- tetragonal MoSi2 (moly disilicide) (space group I4/mmm), diffusion of interstitial S, at the highest-energy saddle point for 3D diffusion, S coordinated by 4 Si and 4 Mo: DFT-r2SCAN energy ħω of the lower of the two S modes transverse to the diffusion path (frozen lattice) 34 meV, upper local-mode energy ħω_⊥ of sulfur transverse to the path (frozen host) 36 meV
- orthorhombic RhSi (rhodium monosilicide) (space group Pnma), interstitial S, preferred site, S with 1 Si and 3 Rh as neighbors, host Si displaced from regular lattice positions: DFT-r2SCAN lowest of the three local vibrational mode energies of S (host atoms fixed) 50 meV, S vibrational energy ħω (middle of three modes, frozen host lattice) 57 meV, energy of the highest of the three local vibrational modes of S in a frozen host lattice 58 meV